Simulation summary

## SrCaAg2As2 [P-3m1], (01-12) surface
r2SCAN+rVV10 results
specific surface energy: 0.92 J m-2

## fluorite-type copper dialuminide [Fm3̄m, cubic], (331)-oriented surface
r2SCAN results
specific surface energy: 1.48 J m-2

## tetragonal BaLaPd₂O₄ [P4/mmm, tetragonal], (101)-oriented surface
r2SCAN results
specific surface energy: 0.98 J m-2

## ScAg3 [I4/mmm], (112) surface
r2SCAN results
specific surface energy: 1.16 J m-2